Calculated properties

melt-quenched amorphous Zr–O (33.3 at.% Zr and 66.7 at.% O), selenium at the oxygen position (SeO) by HSE06 (remark: this method failed its lab check; a learned potential made the glass; the carrier often lies away from the defect) => site-to-site standard deviation of the ε(0/-1) transition level relative to the valence band maximum 0.26 eV
melt-quenched amorphous Al–O (40 at.% Al and 60 at.% O), aluminum vacancy (VAl) by HSE06 (remark: this method failed its lab check; a learned potential made the glass) => site-to-site standard deviation of the ε(-1/-2) transition level relative to the valence band maximum 0.36 eV, site-to-site standard deviation of the ε(-2/-3) transition level relative to the valence band maximum 0.50 eV, site-to-site standard deviation of the ε(-1/-3) transition level relative to the valence band maximum 0.40 eV